DFT results

DFT-r2SCAN gives Ni5Ta (F-43m, no. 216) a volume per atom of 11.5 Å^3/atom. DFT-r2SCAN predicts that W2HfO6 (Pnma, no. 62) has a volume per atom of 12.0 Å^3/atom. DFT-r2SCAN gives Ga3Rh10Ti7 (Cm, no. 8) a volume per atom of 14.3 Å^3/atom. DFT-r2SCAN predicts that Zn2Co2N (P4/mmm, no. 123) has a volume per atom of 11.1 Å^3/atom. DFT-r2SCAN gives Co4Ti3Sb3 (Imm2, no. 44) a volume per atom of 15.6 Å^3/atom. r²SCAN+rVV10 gives MgGa2Se4 (Pbam) a volume per atom of 24.4 Å^3/atom. DFT-r2SCAN predicts that LaYCu6Ga4Rh4O24 (P2/m) has a volume per atom of 10.0 Å^3/atom. DFT-r2SCAN predicts that BiLiO3 (Pnna, no. 52) has a volume per atom of 12.2 Å^3/atom. DFT-r2SCAN predicts that Ta27ScAs18S18 (Cm, no. 8) has a volume per atom of 18.4 Å^3/atom. DFT-r2SCAN gives In2Zn4O7 (P63/mmc, no. 194) a volume per atom of 12.6 Å^3/atom. r²SCAN+rVV10 predicts that In2RbTe4 (Cmce, no. 64) has a volume per atom of 37.2 Å^3/atom. r²SCAN+rVV10 predicts that Na2Cd3P2O8F2 (P21/c, no. 14) (non-spin-polarized) has a volume per atom of 13.4 Å^3/atom.